First-principles data

LAK + Boltzmann transport with a constant mean free path run on Zr2CS MAX phase (space group P63/mmc), r2SCAN structure (remark: the same calculation in r2SCAN missed its lab check; so anisotropic that a polycrystal's value can lie far from the mean) finished: effective carrier density derived from the magnitude of the averaged Hall coefficient at 295 K = 0.357 ×10²² cm⁻³, μ_Hall/ℓ (T = 295 K, MFP ℓ in nm) = 6.02 cm²/Vs
LAK + Boltzmann transport with a constant mean free path run on thallium monotelluride (space group I4/mcm), geometry optimized at the r²SCAN level (remark: the same calculation in r2SCAN missed its lab check; without dispersion, so weakly bound layers or chains may lie too far apart; so anisotropic that a polycrystal's value can lie far from the mean) finished: effective carrier density derived from the magnitude of the averaged Hall coefficient at 295 K = 0.227 ×10²² cm⁻³, μ_Hall/ℓ (T = 295 K, MFP ℓ in nm) = 4.87 cm²/Vs
LAK + Boltzmann transport with a constant mean free path run on BaSb₂ (space group P2₁/m), r²SCAN geometry, b < a < c setting (remark: the same calculation in r2SCAN missed its lab check; without dispersion, so weakly bound layers or chains may lie too far apart; its Fermi surface is small, so slight doping could change this greatly) finished: effective carrier density derived from the magnitude of the averaged Hall coefficient at 295 K = 0.0126 ×10²² cm⁻³, μ_Hall/ℓ (T = 295 K, MFP ℓ in nm) = 9.04 cm²/Vs
LAK + Boltzmann transport with a constant mean free path run on Zr₂Ga₃ (space group Fdd2), after r2SCAN structural relaxation, unit cell with c < a < b (remark: the same calculation in r2SCAN missed its lab check) finished: effective carrier density derived from the magnitude of the averaged Hall coefficient at 295 K = 1.37 ×10²² cm⁻³, μ_Hall/ℓ (T = 295 K, MFP ℓ in nm) = 2.35 cm²/Vs
r²SCAN + SOC + Boltzmann transport with a constant mean free path run on Zr₅Pb₃Te (space group P6₃/mcm), geometry optimized at the r²SCAN level (remark: the same calculation in r2SCAN missed its lab check) finished: effective carrier density derived from the magnitude of the averaged Hall coefficient at 295 K = 0.679 ×10²² cm⁻³, μ_Hall/ℓ (T = 295 K, MFP ℓ in nm) = 1.93 cm²/Vs
HSE06 + Boltzmann transport with a constant mean free path run on Nb5Sb4 (space group I4/m), r2SCAN structure (remark: the same calculation in r2SCAN missed its lab check) finished: effective carrier density derived from the magnitude of the averaged Hall coefficient at 295 K = 0.991 ×10²² cm⁻³, μ_Hall/ℓ (T = 295 K, MFP ℓ in nm) = 2.45 cm²/Vs
r²SCAN + SOC + Boltzmann transport with a constant mean free path run on ScNi₄Sn (space group F4̄3m), geometry optimized at the r²SCAN level (remark: the same calculation in r2SCAN missed its lab check) finished: effective carrier density derived from the magnitude of the averaged Hall coefficient at 295 K = 13.4 ×10²² cm⁻³, μ_Hall/ℓ (T = 295 K, MFP ℓ in nm) = 0.310 cm²/Vs
HSE06 + Boltzmann transport with a constant mean free path run on TaNi₂Te₂ (space group Pnma), r²SCAN geometry, b < a < c setting (remark: the same calculation in r2SCAN missed its lab check; without dispersion, so weakly bound layers or chains may lie too far apart; the mean Hall coefficient's sign depends on the scattering that is assumed; so anisotropic that a polycrystal's value can lie far from the mean; numerically unsure, as it hardly conducts in one direction) finished: effective carrier density derived from the magnitude of the averaged Hall coefficient at 295 K = 1.54 ×10²² cm⁻³
PBEsol + Boltzmann transport with a constant mean free path run on Sr₂Pt₂In (space group C2/c), r2SCAN-optimized geometry with lattice parameters b < c < a (remark: the same calculation in r2SCAN missed its lab check) finished: effective carrier density derived from the magnitude of the averaged Hall coefficient at 295 K = 2.60 ×10²² cm⁻³, μ_Hall/ℓ (T = 295 K, MFP ℓ in nm) = 0.707 cm²/Vs
HSE06 + Boltzmann transport with a constant mean free path run on TiOsP (space group P6̄2m), geometry optimized at the r²SCAN level (remark: the same calculation in r2SCAN missed its lab check; so anisotropic that a polycrystal's value can lie far from the mean) finished: effective carrier density derived from the magnitude of the averaged Hall coefficient at 295 K = 1.35 ×10²² cm⁻³, μ_Hall/ℓ (T = 295 K, MFP ℓ in nm) = 2.44 cm²/Vs
HSE06 + Boltzmann transport with a constant mean free path run on LiRhAl₂ (space group Fm3̄m), geometry optimized at the r²SCAN level (remark: the same calculation in r2SCAN missed its lab check) finished: effective carrier density derived from the magnitude of the averaged Hall coefficient at 295 K = 10.3 ×10²² cm⁻³, μ_Hall/ℓ (T = 295 K, MFP ℓ in nm) = 0.727 cm²/Vs
LAK + Boltzmann transport with a constant mean free path run on MgCu2-type Al₂Sc, geometry optimized at the r²SCAN level (remark: the same calculation in r2SCAN missed its lab check) finished: effective carrier density derived from the magnitude of the averaged Hall coefficient at 295 K = 2.07 ×10²² cm⁻³, μ_Hall/ℓ (T = 295 K, MFP ℓ in nm) = 2.18 cm²/Vs
PBEsol + Boltzmann transport with a constant mean free path run on Ir₆Sn₅B₂ (space group P6̄2m), geometry optimized at the r²SCAN level (remark: the same calculation in r2SCAN missed its lab check) finished: effective carrier density derived from the magnitude of the averaged Hall coefficient at 295 K = 5.69 ×10²² cm⁻³, μ_Hall/ℓ (T = 295 K, MFP ℓ in nm) = 0.382 cm²/Vs
r²SCAN + Boltzmann transport with a constant mean free path run on ditungsten nitride (space group I4₁/amd), geometry optimized at the r²SCAN level (remark: this method missed its lab check; the lattice has imaginary phonons at 295 K in one or more functionals) finished: effective carrier density derived from the magnitude of the averaged Hall coefficient at 295 K = 3.24 ×10²² cm⁻³, μ_Hall/ℓ (T = 295 K, MFP ℓ in nm) = 2.19 cm²/Vs
PBEsol + Boltzmann transport with a constant mean free path run on YPdGe (space group Imm2), at the r2SCAN equilibrium geometry, lattice constants ordered a < c < b (remark: the same calculation in r2SCAN missed its lab check; so anisotropic that a polycrystal's value can lie far from the mean) finished: effective carrier density derived from the magnitude of the averaged Hall coefficient at 295 K = 1.34 ×10²² cm⁻³, μ_Hall/ℓ (T = 295 K, MFP ℓ in nm) = 1.74 cm²/Vs
r²SCAN + SOC + Boltzmann transport with a constant mean free path run on Re₃Ge₇ (space group Cmcm), r2SCAN-relaxed structure, a < b < c (remark: the same calculation in r2SCAN missed its lab check; so anisotropic that a polycrystal's value can lie far from the mean) finished: effective carrier density derived from the magnitude of the averaged Hall coefficient at 295 K = 0.300 ×10²² cm⁻³, μ_Hall/ℓ (T = 295 K, MFP ℓ in nm) = 2.76 cm²/Vs